* Pt [Fm-3m]: revPBE+D3 spin moment per Pt atom 0.00 Bohr magnetons